First-principles data

According to r2SCAN, orthorhombic NpCo<sub>2</sub>B<sub>6</sub> in Immm, #71 has a states at the Fermi level per eV per atom of its element (Np 6d) of 0.13, a states at the Fermi level per eV per atom of its element (Np 5f) of 0.28, a states at the Fermi level per eV per atom of its element (Co 3d) of 0.54 and a states at the Fermi level per eV per atom of its element (B 2p) of 0.089.
According to r2SCAN, orthorhombic Ac<sub>3</sub>TaO<sub>7</sub> in Cmcm, #63 has a nearest neighbours (Ta–O) of 2.00 Å and a nearest neighbours (Ac–O) of 2.42 Å.